Computed values

[PBEsol] NbSSe, 2D slab, uniaxial ΔL/L0 = +3% along the in-plane direction orthogonal to a shortest lattice vector: D(E) averaged from about 0.2 eV below to about 0.2 eV above EF = 0.907 states/eV per atom, E(ε) − E(0) = 7.650 meV/atom, uniaxial stress as force per unit width (positive for tension) = 2.638 N/m